Computed values

FrPt2S3 in R-3m / r2SCAN+rVV10 / splitting of the top two valence bands 0.07 eV